Within PBEsol, a substitutional Te impurity at the S site in shandite-type Ni₃Sn₂S₂ (space group R3̄m, #166) (substituted fraction x = 1/8) (remark: doubtful) is found to have a mean distance between the dopant and its 3 nearest neighbours of 2.445 Å.